HfN (Fm-3m, cubic), tin diffusing by the vacancy mechanism, substituting for Hf, as a complex with a vacant Hf site; r²SCAN (remark: this method missed its lab check); activation energy for diffusion with a frozen-in vacancy concentration 3.61 eV
GeS2 in the amorphous state, reaction Ge-S + H2S → Ge-SH + H-S of one molecule with one Ge-S bond, bare site, d(Ge–S) = 2.42 Å at one site picked for a low product energy, attacked Ge coordination 2 S, leaving S coordination 2 Ge, ∠ to bond 89°; r2SCAN+rVV10 (remark: a learned potential made the glass); net atomic charge on the attacked Ge (Bader) 0.89 e; QTAIM charge of the leaving S atom -0.76 e
AlIn3As4 (P-43m, cubic), rhenium on the indium site, atomically ordered alloy; HSE06 (remark: spin-orbit coupling matters here, and is left out; less sure for a partly filled d or f shell; a charge may not be stable); E(+1/+2) - E_VBM 0.12 eV; E_CBM - E(+1/+2) 0.92 eV
Ru(dmbd)(CO)3 adsorbed on Al-terminated RuAl(100) precovered with 22.3 Ru per nm², 1.61 nm² cell, dmbd: 2,3-dimethylbutadiene; r2SCAN+rVV10//rev-vdW-DF2 (remark: the same calculation in rev-vdW-DF2 missed its lab check on clean surfaces; may include the slab's own magnetism; an adsorbed state may be short-lived; it may split as it lands; the search may have missed a lower arrangement of the layer); adsorption energy E_ads (negative = bound) -5.49 eV
Cl:Si0.5Ge0.5(100)-(2×1) with both atoms of every dimer singly Cl-terminated, surface Si atom (bonded to Cl, Ge and Si, and to O of the adsorbate; 2.3 Å below the adsorbate-free surface's top heavy atom) beside intact adsorbed O2, surface coverage 0.82 nm⁻²; PBEsol ΔSCF on r2SCAN+rVV10 geometries (remark: one random arrangement of the alloy; at best metastable, as a reacted form is lower; a bond of the surface opens); Si 2p3/2 core-level binding energy (CLBE, from the surface's pre-adsorption vacuum level, aligned to one measured peak) 106.78 eV; XPS chemical shift of Si 2p3/2 from the substrate component 1.42 eV
silicon nitride wet-etch step in which water, aided by H2SO4, cleaves the Si-N bond of the model cluster Si(NH2)2F-NHSiH3 in aqueous solution, microsolvated by 3 additional H2O, c(preassociated etchant) = 1 mol/L, associative path; ωB97M-V/SMD//B3LYP-D4 (remark: this method missed its lab check); electronic complexation energy (reactant complex minus separated reactants) -71.0 kJ mol⁻¹
amorphous SiO2 surface with an OH density of 4.1 nm⁻², reaction O-H* + O-NbCl4* → (O)2NbCl3* + HCl (later ligand exchange; following O-H* + NbCl5 → O-NbCl4* + HCl; the grafted Nb is bonded to one O and one OH of the surface), lateral cell area of 1.45 nm²; transition-state theory on ωB97M-V//r2SCAN+rVV10 with a CCSD(T) cluster correction (remark: r2SCAN+rVV10 missed its lab check on barriers; a higher saddle may lie on the way; one patch of a glass that a learned potential made; the products lie above the transition state); log10[k(100 °C)/s⁻¹] 5.0; log10[k(200 °C)/s⁻¹] 6.5; log10[k(300 °C)/s⁻¹] 7.5; log10[k(400 °C)/s⁻¹] 8.2
monoclinic HfO2, scandium on the hafnium site complexed with yttrium on the hafnium site, net charge 0 e; r²SCAN (remark: such values missed their lab check); initial-state O 1s core-level binding energy shift relative to the pristine crystal, averaged over 2 atoms at 3.0 Å from the defect center (higher value of 2 inequivalent site types at that distance) -0.17 eV; initial-state shift in O 1s core-electron binding energy (ΔCEBE) from its perfect-crystal value, for a single atom 3.1 Å from the defect center -0.06 eV; initial-state shift in O 1s core-electron binding energy (ΔCEBE) from its perfect-crystal value, for a single atom 3.6 Å from the defect center -0.29 eV; initial-state shift in O 1s core-electron binding energy (ΔCEBE) from its perfect-crystal value, for a single atom 3.7 Å from the defect center -0.12 eV; initial-state shift in O 1s core-electron binding energy (ΔCEBE) from its perfect-crystal value, for a single atom 3.8 Å from the defect center -0.46 eV; initial-state shift in O 1s core-electron binding energy (ΔCEBE) from its perfect-crystal value, for a single atom 4.3 Å from the defect center 0.26 eV